DFT results

Calculations on NpOSe (P4/nmm, No. 129) with r2SCAN yield a sunlight absorbed by an opaque piece of 66 %, a daylight through a 10 nm film of 44 % and a mean interband ε2 from 800 to 2500 nm of 8.2.
With HSE06, we obtain for MgTe2F10 (Ibam, No. 72) a calculated band gap of 6.7 eV.
Calculations on ZnMnFe4O8 (F-43m, No. 216) with r2SCAN+U yield a gap slope with pressure of -17.8 meV/GPa, a calculated gap slope with log volume of 3.18 eV, a calculated least direct gap slope with log volume of 3.18 eV, a log moment slope with log volume of 0.11 and a hydrostatic bulk modulus of 178 GPa.
With r2SCAN+U, we obtain for CdCoPuO6 (P-31c, No. 163) an electrons per atom (filled shells, Cd 4d) of 9.9, a band centre from the valence band top (filled shells, Cd 4d) of -6.64 eV, an electrons per atom (filled shells, Co 3d) of 7.1, a band centre from the valence band top (filled shells, Co 3d) of -2.48 eV, an electrons per atom (filled shells, Pu 6d) of 1.6 and a band centre from the valence band top (filled shells, Pu 6d) of -4.23 eV.
With r2SCAN+rVV10, we obtain for Ni2SnTe3 (P-3m1, No. 164) a colour CIELAB (L*) of 82, a colour CIELAB (a*) of 1, a colour CIELAB (b*) of 5 and a colour CIELAB (C*) of 5.
With r2SCAN+U shifted to the HSE06 gap, we obtain for Mn2(BO3)F (Pnma, No. 62) a refractive index at 589 nm (along a) of 1.76, a refractive index at 589 nm (along b) of 1.72 and a refractive index at 589 nm (along c) of 1.74.
With r2SCAN+U, we obtain for Ba2CaCuNi2F14 (C2/c) an electrons per atom (filled shells, F 2p) of 5.7 and a band centre from the valence band top (filled shells, F 2p) of -2.84 eV.
With r2SCAN, we obtain for ScNi4P3 (P4/mmm) a formation energy of -0.8 eV per atom.
Calculations on SrSn(PO4)2 (P-3) with r2SCAN yield a field gradient Vzz (Sr) of 3.33 ×10²¹ V/m², a field gradient's asymmetry (Sr) of 0.00, a quadrupole coupling size (Sr) of 24.6 MHz, a highest NQR line (Sr) of 4.10 MHz, a field gradient Vzz (Sn) of -4.47 ×10²¹ V/m² and a field gradient's asymmetry (Sn) of 0.00.
Calculations on Zn2SiO4 (R-3) with GW (G₀W₀@r2SCAN) yield a calculated band gap of 5.9 eV. Experiment gives it a band gap of 5.4 eV (willemite).
Calculations on TlInCl2 (P4mm, No. 99) with HSE06 yield a calculated band gap of 2.8 eV.
Calculations on PdCu4Zn15 (P4/mmm) with r2SCAN yield an interband ε2 (3 eV) of 9.4 and an interband ε2 (5 eV) of 5.7.
With r2SCAN, we obtain for MgTiZn3 (P-1, No. 2) a states at the Fermi level of 0.44 per eV per atom.
Calculations on Li4MnTiO6 (C2) with r2SCAN+U yield an electron density of states mass of 4.8 m_e, an effective density of conduction states at 300 K of 2.7e+20 per cm³, a distance to the next conduction band of its spin of 0.10 eV, a distance to the conduction bottom of the other spin of 0.52 eV, a hole mass of 2.9 m_e and a hole density of states mass of 3.1 m_e.
With r2SCAN+U, we obtain for AgCoF3 (P-1, No. 2) a field gradient Vzz (Ag) of -1.65 ×10²¹ V/m², a field gradient's asymmetry (Ag) of 0.39, a field gradient Vzz (Co) of 9.00 ×10²¹ V/m², a field gradient's asymmetry (Co) of 0.20, a quadrupole coupling size (Co) of 91.4 MHz and a highest NQR line (Co) of 19.5 MHz.
With r2SCAN+U, we obtain for CeVSbO6 (P-31c, No. 163) a magnetisation of 0.20 T.
With r2SCAN shifted to the HSE06 gap, we obtain for Li3Sr2US6 (C2/m, No. 12) a refractive index at long wavelengths of 2.16, an electronic permittivity of 4.66, a refractive index at 589 nm of 2.26, a birefringence at long wavelengths of 0.022, a birefringence at 589 nm of 0.019 and a Abbe number of 15.
Calculations on AgMnScCl6 (P-31c, No. 163) with r2SCAN+U yield an electron mass (in the ab plane) of 3.1 m_e and an electron mass (along c) of 2.3 m_e.
Calculations on Y6SbP3Se2 (C2/m, No. 12) with r2SCAN yield a mean Bader charge (Y) of 1.80 e, a mean Bader charge (Sb) of -1.74 e, a mean Bader charge (P) of -2.01 e and a mean Bader charge (Se) of -1.50 e.
Calculations on SmIr2Ge2 (P4/nmm, No. 129) with r2SCAN yield a mean Bader charge (Sm) of 1.70 e, a mean Bader charge (Ir) of -1.15 e and a mean Bader charge (Ge) of 0.30 e.
Calculations on Pt2MnIn (I4/mmm, No. 139) with r2SCAN yield a magnetisation of 0.80 T and a spin polarisation at Fermi level of -23 %.
Calculations on CaTiPd6 (P4/mmm) with r2SCAN yield a resistivity times mean free path along worst axis of 16.1 ×10⁻¹⁶ Ω m².
With r2SCAN, we obtain for CaAu10Zn2 (Fmmm, No. 69) a field gradient Vzz (Ca) of 0.51 ×10²¹ V/m², a field gradient's asymmetry (Ca) of 0.15, a quadrupole coupling size (Ca) of 0.505 MHz, a highest NQR line (Ca) of 0.108 MHz, a field gradient Vzz (Zn) of 4.38 ×10²¹ V/m² and a field gradient's asymmetry (Zn) of 0.33.
With r2SCAN, we obtain for Sr2InSbO6 (P21/c, No. 14) an electrons per atom (filled shells, Sb 5p) of 1.1, a band centre from the valence band top (filled shells, Sb 5p) of -4.12 eV, an electrons per atom (filled shells, O 2p) of 5.1 and a band centre from the valence band top (filled shells, O 2p) of -1.63 eV.